First-principles data

| formula | space group | system | theory | remark | result |
|---|---|---|---|---|---|
| gaseous Rh(allyl)(CO)2⁻ | - | doublet, anion of: (allyl)dicarbonylrhodium | ωB97X-D3(BJ) | - | zero-point vibrational energy (ZPVE) 2.301 eV |
| bare TiN(100) | - | reaction [C4H9S]* + WCl5 → Cl* + [C4H9S]WCl4 at a full inhibitor layer of butanethiol (bound by BuSH → C4H9S* + ½ H2; 5.6 per nm²), 1.78 nm² cell, gas at 10 Pa | transition-state theory on optB88-vdW//r²SCAN+rVV10 | not checked against measurements; from a constrained structure, not a true saddle; other bonds change too; the reference layer relaxed to a lower form; the top may be a constrained point on the way into the layer; with estimated vibrations | Arrhenius activation energy for reaction from the adsorbed state (400 °C) 2.81 eV; log10 k_fwd (k_fwd in s⁻¹, adsorbed reactant) at 400 °C -8.9; decadic logarithm of the reaction probability per incident molecule at 400 °C -21.4 |
| CoTe2 | P-3m1 | r2SCAN structure | HSE06 hybrid DFT | without dispersion, so weakly bound layers or chains may lie too far apart | average carrier speed at the Fermi level 8.62 ×10⁵ m/s |
| the gas-phase dissociative electron attachment e⁻ + Ir(iPr-amd)(CO) → Ir(CO)⁻ + iPr-amd | - | iPr-amd: N,N'-diisopropylacetamidinato | B2GP-PLYP-D3(BJ)//ωB97X-D3(BJ) | not checked against measurements | 0 K thermochemical threshold energy 2.48 eV |
| tetragonal (P42/nmc) Hf0.5Zr0.5O2 co-doped with 12.5 at.% Y and 12.5 at.% Nb (cation basis) | - | stress-free, one quasi-random Hf12Zr12Y4Nb4O64 cell | r²SCAN+rVV10 | - | theoretical density 7.667 g cm⁻³; ω_eff of the polar phonons 235 cm⁻¹ |
| bixbyite-type Y2O3(111) with 9.3 HF per nm² adsorbed on the clean surface | - | 1.94 nm² cell | r²SCAN+rVV10 | a rebuilt layer, which a real surface needn't reach | mean q_Bader(O) before modification, lifted surface O bonded to 2 added H atoms -1.46 e; mean Bader charge after the modification, lifted surface O bonded to 2 H of the added atoms -1.24 e; average length of the intact O–Y back bonds before surface modification (lifted surface O bonded to 2 added H) 2.209 Å; O–Y bond length following modification, averaged over the intact back bonds of raised surface O bonded to 2 added H 2.442 Å |
| aqueous species Si(C4H4O5)(OH)3⁻ | - | trigonal bipyramidal, singlet, ligand bound by 1 alcohol O and 1 carboxyl O, protonated at carboxyl O; ligand, in any protonation state: L-malate | ωB97M-V/SMD//B3LYP-D4 with no outer waters | - | Wiberg bond order from Si to the ligand's alcohol O 0.65; ligand carboxyl O–Si Wiberg bond order 0.41; min. Si–O(hydroxo) Wiberg bond order (WBO) 0.61; largest Si–O(hydroxo) Wiberg bond index 0.69 |
| low-density a-InGaZnO4 (ρ = 5.53 g/cm³) | - | Ga atom (bonded to 4 O at 1.80 to 1.87 Å), defect-free, quenched sample 4 | r²SCAN with semicore states | such values missed their lab check; a learned potential made the glass; the sign means little, as η is near 1 | ⁷¹Ga QCC (C_Q) -19.1 MHz |
| gaseous C6H5Br⁺ | - | doublet, cation of: bromobenzene | ωB97X-D3(BJ) | - | minimum Hirshfeld spin population on a single CH group 0.01; highest Hirshfeld spin population among the CH groups 0.29 |
| As1 Ga1 | - | P-on-Ga substitution, net spin 1 μB at charge +1 and 0 μB at charge 0, in a metastable form at charge 0 | HISS | the same atoms are lower as another defect; such values missed their lab check | reorganization energy in charge state +1, from the optimized geometry of charge state 0 0.15 eV; Huang–Rhys factor S for relaxation in charge state +1 from the geometry of charge state 0 8.1; effective vibrational energy ħΩ of the charge +1 state along the +1/0 configuration coordinate 17 meV; reorganization energy in charge state 0, from the optimized geometry of charge state +1 0.15 eV; Huang–Rhys factor S for relaxation in charge state 0 from the geometry of charge state +1 8.0; effective vibrational energy ħΩ of the charge 0 state along the +1/0 configuration coordinate 18 meV |
| ZrO2(-111) (monoclinic, clean surface) | - | N atom (bonded to 2 H and C, and to Zr of the surface; donating an H bond to O) of intact adsorbed aniline, coverage 0.75 per nm² | HSE06 ΔSCF on r²SCAN+rVV10 geometries | its lab check passed, but had no case like this | N 1s BE (vs. E_vac of the adsorbate-free surface, one-point calibration to experiment) 405.35 eV |
| (001) surface of SnF4 | - | reaction Sn(acac)2* + F* + Sn(acac)2(g) → Sn(acac)3* + SnF(acac)(g) at a top Sn atom (originally bonded to 6 F), 1.65 nm² cell | RPBE//r²SCAN+rVV10 | not checked against measurements; a state may be metastable; crowded by its periodic images | energy change on ligand uptake 1.06 eV |